DFT results

NbMo2Se6 (Cm) / r2SCAN meta-GGA (remark: doubtful: it includes the strain energy of another functional's geometry) / formation energy -0.82 eV/atom
orthorhombic ZnVO₃ (001) (Pnma, orthorhombic), 10.1 Å thick film / r2SCAN meta-GGA / magnetic moment 0.20 μB/atom
Zr3Ru2Si4 (C2/m) / PET-MAD-S 1.6 (machine-learned potential) / bulk modulus 156 GPa
AgCr4MnSe8 (I-4m2), Sb substituting for Se (next to 3 Cr and 1 Mn), 1 in 16 / DFT (PBEsol) / substitution energy 1.54 eV
AcAuAsH (P3m1), neutral Ac vacancy, 32-atom cell, from the pure elements / r2SCAN meta-GGA / formation energy 5.70 eV
NpS2 (P4/nmm), (001) surface, 7.5 Å film / HSE06 hybrid DFT / work function 5.18 eV
Ca₂Cu₂Ga, film, in (100) orientation,, ~8 Å thick, outermost Ca replaced by Ba / HISS / density of states within about 0.2 eV of the Fermi level 0.470 states/eV per atom
orthorhombic MgNi₂H₃ (110) (Cmce, orthorhombic), 9.9 Å thick film / r2SCAN meta-GGA / surface energy 1.07 J/m2
tetragonal Cs₅HBr₄ (I4/mmm, tetragonal) / r2SCAN meta-GGA / hole mass (harmonic mean over directions) 2.113 m_e
LaTiNO2 (P1) / r2SCAN meta-GGA / theoretical widest gap near the Fermi level 1.579 eV / theoretical gap between filled and empty levels 1.579 eV
eta-AuSn4 (Ccce), (010) surface, 5.9 Å film / r2SCAN meta-GGA / surface energy 0.37 J/m2
tetragonal NaBeP (P4/nmm, tetragonal) / N12-SX / theoretical smallest direct gap 2.159 eV
LaScNi2Si2 (P-3m1), (11-20) surface, 4.1 Å film / HISS / theoretical band gap 0.00 eV
monoclinic MoW₃Rh₈ (Cm, monoclinic) / WC / density of states within about 0.4 eV of the Fermi level 0.744 states/eV per atom
hexagonal CrN₂ (P6̄m2, hexagonal), neutral Nᵢ, 36 atoms per supercell / DFT-LDA (remark: doubtful: the moment doesn't fit the electron count, so bands are partly filled on this k-mesh) / net spin moment of the cell 0.849 μB / largest spin moment on one atom 0.215 μB
WSnO4 (P213) / WC (remark: doubtful: it includes the strain energy of another functional's geometry) / formation energy -1.89 eV/atom [experiment: WSnO4 (phase not stated): formation enthalpy = -1163 kJ/mol, or -2.009 eV/atom (298 K)]
monoclinic Mg₂Co₂Ge (C2/m, monoclinic) / MS-PBEl / density of states within about 0.4 eV of the Fermi level 0.561 states/eV per atom / spin polarisation near the Fermi level -4.01 % / largest spin moment on one atom 0.494 μB
Sn2Ge5 (P-1), Sb substituting for Ge (site 2 of 5), 1 in 20 / OFR2 / density of states within about 0.4 eV of the Fermi level 0.169 states/eV per atom
MnPt8 (I4/mmm), neutral Pt vacancy (next to 2 Mn and 10 Pt), 27-atom cell / DFT (PBEsol) / mean outward shift of the defect site's first shell of neighbours -0.059 Å / largest shift of a host atom 0.080 Å
triclinic In₃Ga₃P₄Sb₂ (P1, triclinic), neutral Sb(Ga) (next to 1 In, 1 P and 2 Sb), 36-site supercell, all Δμ = 0 relative to the elemental phases / HSE06 hybrid DFT (remark: doubtful: it includes the strain energy of another functional's geometry) / formation energy 1.42 eV
tetragonal Ta₂NbRu₂Cu (110) (P4mm, tetragonal), 4.3 Å thick film / HSE06 hybrid DFT / density of states within about 0.2 eV of the Fermi level 0.731 states/eV per atom
orthorhombic Hf₄Fe₄Ir₂Rh₂AlIn₃ (Fmm2, orthorhombic) / N12 / volume 15.2 Å³/atom
rhombohedral InAl₃BAs₅ (112̄0) (R3m, rhombohedral), 3.9 Å thick film / DFT-LDA / electron affinity 4.05 eV
tetragonal RbNaSe (100) (P4/nmm, tetragonal), 4.8 Å thick film / HSE06 hybrid DFT / electron affinity 1.05 eV
orthorhombic Mo₂CoNiGe₂ (Pmc2₁, orthorhombic) / PET-OMat-S (machine-learned potential) / formation energy -0.17 eV/atom
rhombohedral Ag₃Cu₂Al₃ (112̄0) (R3m, rhombohedral), 5.7 Å thick film / HSE06 hybrid DFT / density of states within about 0.2 eV of the Fermi level 0.270 states/eV per atom
trigonal Pd₄SeS₇ (P3m1, trigonal) / rev-vdW-DF2 (remark: doubtful: it includes the strain energy of another functional's geometry) / energy of mixing from PdSe2 and PdS2 in the P-3m1 structure 2.399 meV/atom
orthorhombic NbRuCoAg (Pmmm, orthorhombic) / optB86b-vdW / density of states within about 0.4 eV of the Fermi level 0.721 states/eV per atom / largest spin moment on one atom 0.745 μB
monoclinic Mn₄Fe₄PdPtNi₂ (Cm, monoclinic) / DFT (PBEsol) (remark: doubtful) / formation energy -0.02 eV/atom
TaMn4Ru (F-43m), Cu substituting for Ru, 1 in 4 / TPSS (remark: doubtful: the average over energy may be far from the value at the Fermi level itself, and can even change the other way) / density of states within about 0.4 eV of the Fermi level 1.267 states/eV per atom
LaAlSi2 (P-3m1), (11-20) surface, 4.2 Å film / HISS+SOC / work function 3.84 eV
orthorhombic Mg₅AuZn₂ (Fmmm, orthorhombic), neutral Mg(Zn), 32 atoms per supercell / DFT (PBEsol) / density of states within about 0.4 eV of the Fermi level 0.325 states/eV per atom